First-principles data

monoclinic RhPdZn₄ (C2/m, monoclinic); r2SCAN; density of states at the Fermi energy: 0.29 per eV per atom
monoclinic RbTl₂U₃Se₈ (Cm, monoclinic); r²SCAN+rVV10; density of states at the Fermi energy: 0.11 per eV per atom
orthorhombic Y₂RhIrIn₄ (Amm2, orthorhombic); r2SCAN; density of states at the Fermi energy: 0.55 per eV per atom
tetragonal ordered SrCu₂Ga₁.₅Al₀.₅ (P4̄m2, tetragonal); r2SCAN; density of states at the Fermi energy: 0.48 per eV per atom
orthorhombic Er₂YbSe₄ (Pnma, orthorhombic); r²SCAN+rVV10; density of states at the Fermi energy: 0.36 per eV per atom
RuIn4 (Im-3m); r2SCAN; density of states at the Fermi energy: 0.58 per eV per atom
monoclinic FeCuZn₃ (P2₁/m, monoclinic); r2SCAN; density of states at the Fermi energy: 0.34 per eV per atom
Fe2Rh5Cu (I4/mmm); r2SCAN; density of states at the Fermi energy: 0.65 per eV per atom